| Formula | Space group | System | Functional | Remark | Result |
|---|---|---|---|---|---|
| InP | P6_3mc | wurtzite structure, in shear on (10-10) along [-12-10], other stresses relaxed | DFT (PBEsol) | - | Cauchy shear stress at 1.4% shear strain 0.45 GPa; Cauchy shear stress at 3.5% shear strain 1.11 GPa; Cauchy shear stress at 7% shear strain 2.15 GPa; Cauchy shear stress at 10.5% shear strain 3.10 GPa; Cauchy shear stress at 14% shear strain 3.90 GPa; Cauchy shear stress at 17.5% shear strain 4.51 GPa |
| Co | P6_3/mmc | under a constant hydrostatic pressure of 8 GPa, in shear on (0001) along [1-100], other stresses relaxed, stress and strain counted from the hydrostatic state | DFT (r2SCAN) | - | Cauchy shear stress at 7.9% shear strain 4.40 GPa; Cauchy shear stress at 8.3% shear strain 4.44 GPa; Cauchy shear stress at 8.8% shear strain 4.40 GPa; Cauchy shear stress at 9.2% shear strain 4.24 GPa |
| Rh | Fm-3m | in shear on (001) along [110], other stresses relaxed | RPBE | - | Cauchy shear stress at 1.4% shear strain 2.45 GPa; Cauchy shear stress at 3.5% shear strain 6.05 GPa; Cauchy shear stress at 7% shear strain 11.6 GPa; Cauchy shear stress at 10.5% shear strain 16.1 GPa |
| NiAl | Pm-3m | in shear on (112) along [11-1], other stresses relaxed | RPBE | - | Cauchy shear stress at 1.4% shear strain 0.64 GPa; Cauchy shear stress at 3.5% shear strain 1.71 GPa; Cauchy shear stress at 7% shear strain 3.73 GPa; Cauchy shear stress at 10.5% shear strain 5.99 GPa |
| Ni | Fm-3m | in shear on (111) along [-1-12], other stresses relaxed | DFT (PBEsol) | past the first instability in PBEsol | Cauchy shear stress at 17.5% shear strain 15.7 GPa; Cauchy shear stress at 21% shear strain 17.4 GPa; Cauchy shear stress at 24.5% shear strain 18.1 GPa; Cauchy shear stress at 28% shear strain 18.0 GPa; Cauchy shear stress at 31.5% shear strain 17.2 GPa |
| BAs | F-43m | in shear on (001) along [100], other stresses relaxed | DFT (PBEsol) | - | Cauchy shear stress at 1.4% shear strain 2.10 GPa; Cauchy shear stress at 3.5% shear strain 5.25 GPa; Cauchy shear stress at 7% shear strain 10.4 GPa; Cauchy shear stress at 10.5% shear strain 15.3 GPa; Cauchy shear stress at 14% shear strain 19.5 GPa; Cauchy shear stress at 17.5% shear strain 23.2 GPa |
| IrAl3 | P6_3/mmc | Na3As-type structure, in shear on (11-20) along [1-100], other stresses relaxed | RPBE | - | Cauchy shear stress at 1.4% shear strain 0.30 GPa; Cauchy shear stress at 3.5% shear strain 0.87 GPa; Cauchy shear stress at 7% shear strain 2.04 GPa; Cauchy shear stress at 10.5% shear strain 2.96 GPa; Cauchy shear stress at 14% shear strain 4.40 GPa; Cauchy shear stress at 17.5% shear strain 5.49 GPa |
| PdSi | Pnma | MnP-type structure, axes b < a < c, in shear on (010) along [100], other stresses relaxed | RPBE | - | Cauchy shear stress at 1.4% shear strain 1.01 GPa; Cauchy shear stress at 3.5% shear strain 2.46 GPa; Cauchy shear stress at 7% shear strain 4.65 GPa; Cauchy shear stress at 10.5% shear strain 6.32 GPa; Cauchy shear stress at 14% shear strain 7.36 GPa; Cauchy shear stress at 17.5% shear strain 7.75 GPa |
| TaAl3 | I4/mmm | D022 structure, under a constant hydrostatic tension of 2 GPa, in shear on (001) along [010], other stresses relaxed, stress and strain counted from the hydrostatic state | RPBE | past the first instability in r2SCAN | Cauchy shear stress at 21% shear strain 13.8 GPa; Cauchy shear stress at 24.5% shear strain 14.5 GPa; Cauchy shear stress at 28% shear strain 14.9 GPa; Cauchy shear stress at 31.5% shear strain 14.9 GPa |
| Ge | Fd-3m | ordered alloy with boron at a site fraction x = 1/16 on the germanium sublattice, neutral Ge15B cell of symmetry F-43m, in shear on (111) along [11-2], other stresses relaxed | DFT (r2SCAN) | - | Cauchy shear stress at 1.4% shear strain 0.58 GPa; Cauchy shear stress at 3.5% shear strain 1.46 GPa; Cauchy shear stress at 7% shear strain 2.75 GPa; Cauchy shear stress at 10.5% shear strain 3.95 GPa; Cauchy shear stress at 14% shear strain 5.02 GPa; Cauchy shear stress at 17.5% shear strain 5.91 GPa |
| ZrN | Fm-3m | in shear on (110) along [1-10], other stresses relaxed | DFT (r2SCAN) | - | Cauchy shear stress at 1.4% shear strain 2.93 GPa; Cauchy shear stress at 3.5% shear strain 7.35 GPa; Cauchy shear stress at 7% shear strain 14.5 GPa; Cauchy shear stress at 10.5% shear strain 20.6 GPa |
| BN | P6_3/mmc | layered hexagonal structure, in shear on (0001) along [1-100], other stresses relaxed | optB88-vdW | - | Cauchy shear stress at 1.4% shear strain 0.07 GPa; Cauchy shear stress at 3.5% shear strain 0.18 GPa; Cauchy shear stress at 5.2% shear strain 0.25 GPa; Cauchy shear stress at 6.1% shear strain 0.27 GPa; Cauchy shear stress at 7% shear strain 0.30 GPa; Cauchy shear stress at 8.8% shear strain 0.32 GPa |
| VAl3 | I4/mmm | D022 structure, in shear on (001) along [110], other stresses relaxed | DFT (r2SCAN) | run without spin, though a magnetic state lies lower at the highest stress | Cauchy shear stress at 1.4% shear strain 1.62 GPa; Cauchy shear stress at 3.5% shear strain 4.04 GPa; Cauchy shear stress at 7% shear strain 7.90 GPa; Cauchy shear stress at 10.5% shear strain 11.4 GPa; Cauchy shear stress at 14% shear strain 14.6 GPa; Cauchy shear stress at 17.5% shear strain 17.1 GPa |
| NiSi2 | Fm-3m | fluorite-type structure, in shear on (001) along [110], other stresses relaxed | DFT (PBEsol) | - | Cauchy shear stress at 21% shear strain 13.0 GPa; Cauchy shear stress at 24.5% shear strain 14.9 GPa; Cauchy shear stress at 28% shear strain 16.4 GPa |
| MgF2 | P42/mnm | rutile-type structure, in shear on (010) along [001], other stresses relaxed | RPBE | - | Cauchy shear stress at 21% shear strain 8.73 GPa; Cauchy shear stress at 24.5% shear strain 9.72 GPa; Cauchy shear stress at 28% shear strain 10.5 GPa; Cauchy shear stress at 31.5% shear strain 11.1 GPa; Cauchy shear stress at 33.3% shear strain 11.2 GPa; Cauchy shear stress at 35% shear strain 11.1 GPa |
| AlN | F-43m | in shear on (111) along [1-10], other stresses relaxed | RPBE | - | Cauchy shear stress at 1.4% shear strain 1.17 GPa; Cauchy shear stress at 3.5% shear strain 2.88 GPa; Cauchy shear stress at 7% shear strain 5.52 GPa; Cauchy shear stress at 10.5% shear strain 7.75 GPa; Cauchy shear stress at 14% shear strain 9.51 GPa; Cauchy shear stress at 17.5% shear strain 10.8 GPa |
| BeSe | F-43m | in shear on (111) along [11-2], other stresses relaxed | DFT (r2SCAN) | - | Cauchy shear stress at 21% shear strain 6.80 GPa; Cauchy shear stress at 24.5% shear strain 7.44 GPa; Cauchy shear stress at 28% shear strain 7.98 GPa; Cauchy shear stress at 31.5% shear strain 8.45 GPa; Cauchy shear stress at 35% shear strain 8.87 GPa; Cauchy shear stress at 38.5% shear strain 9.25 GPa |
| TaN | P-6m2 | WC-type structure, in shear on (11-20) along [0001], other stresses relaxed | DFT (r2SCAN) | - | Cauchy shear stress at 1.4% shear strain 3.51 GPa; Cauchy shear stress at 3.5% shear strain 8.70 GPa; Cauchy shear stress at 7% shear strain 16.9 GPa; Cauchy shear stress at 10.5% shear strain 24.1 GPa; Cauchy shear stress at 14% shear strain 30.0 GPa |
| Ru | Fm-3m | in shear on (001) along [110], other stresses relaxed | RPBE | past the first instability in r2SCAN | Cauchy shear stress at 7% shear strain 15.7 GPa; Cauchy shear stress at 10.5% shear strain 22.2 GPa; Cauchy shear stress at 14% shear strain 27.4 GPa; Cauchy shear stress at 17.5% shear strain 31.1 GPa; Cauchy shear stress at 21% shear strain 32.8 GPa; Cauchy shear stress at 24.5% shear strain 32.0 GPa |
| Si2N2O | Cmc2_1 | sinoite structure, axes c < b < a, in shear on (001) along [010], other stresses relaxed | DFT (r2SCAN) | - | Cauchy shear stress at 21% shear strain 24.3 GPa; Cauchy shear stress at 22.8% shear strain 24.7 GPa; Cauchy shear stress at 23.2% shear strain 24.6 GPa; Cauchy shear stress at 23.6% shear strain 24.4 GPa; Cauchy shear stress at 24.1% shear strain 24.1 GPa; Cauchy shear stress at 24.5% shear strain 7.04 GPa |
| MoP | P-6m2 | WC-type structure, in shear on (0001) along [1-100], other stresses relaxed | DFT (r2SCAN) | - | Cauchy shear stress at 19.2% shear strain 21.6 GPa; Cauchy shear stress at 21% shear strain 20.8 GPa |
| Al3Sc | Pm-3m | L12 structure, in shear on (111) along [-1-12], other stresses relaxed | DFT (r2SCAN) | - | Cauchy shear stress at 1.4% shear strain 1.20 GPa; Cauchy shear stress at 3.5% shear strain 2.97 GPa; Cauchy shear stress at 7% shear strain 5.69 GPa; Cauchy shear stress at 10.5% shear strain 7.98 GPa; Cauchy shear stress at 14% shear strain 9.12 GPa; Cauchy shear stress at 17.5% shear strain 10.2 GPa |
| Nb | Im-3m | in shear on (110) along [1-10], other stresses relaxed | DFT (r2SCAN) | past the first instability in r2SCAN | Cauchy shear stress at 22.8% shear strain 8.81 GPa; Cauchy shear stress at 24.5% shear strain 8.51 GPa |
| InAs | F-43m | under a constant hydrostatic pressure of 8 GPa, in shear on (111) along [11-2], other stresses relaxed, stress and strain counted from the hydrostatic state | RPBE | - | Cauchy shear stress at 1.4% shear strain 0.25 GPa; Cauchy shear stress at 3.5% shear strain 0.59 GPa; Cauchy shear stress at 7% shear strain 1.09 GPa; Cauchy shear stress at 10.5% shear strain 1.47 GPa; Cauchy shear stress at 14% shear strain 1.76 GPa; Cauchy shear stress at 17.5% shear strain 1.96 GPa |